Simulation summary

* rhombohedral EuAl₂B₂O₇ (R-3c, No. 167): PBE+U cell parameter a 4.959 Å, c-axis length 48.65 Å
* tetragonal Fe₂Pt₃Pd₃ (P4mm, No. 99), (001) biaxial strain, ε = +0.8%: EAM (force field) cell volume per atom 14 Å^3/atom
* rhombohedral CuGaCr₂Se₆ (R3, No. 146), +1% axial strain along [0001] at fixed cross-section: DFT (LDA) DOS within ~0.2 eV of EF 0.345 states/eV per atom, spin polarization near EF 50.07 %, largest single-site spin moment (m_max) 2.307 μB
* TiReS3Se (P3m1): DFT-PBE (remark: doubtful: the smearing may have much effect on the result) DOS within ~0.2 eV of EF 0.824 states/eV per atom, largest single-site spin moment (m_max) 0.001 μB